scalar-relativistic r2SCAN gives a two-atom system of uncharged Mn and Ge in free space (lowest electronic state found, relative to the separate atoms) (remark: not checked against measurements) an interaction energy (2 Å apart) of -1.535 eV and an interaction energy (2.2 Å apart) of -2.205 eV.
transition-state theory on r2SCAN+rVV10 predicts that one HF molecule in amorphous-phase SiO2 (remark: not checked against measurements; a learned potential made the glass; may hold only below about 10^4 Pa; uncertain by an order of magnitude or more; a real film may be far more permeable; in some cells a lower path may be missing, or one of the path's saddles is unconfirmed, so the barrier may be too low) has a log10 of the permeability in mol/(m s Pa) (dilute gas, 25 °C, median over 5 cells) of -15.4.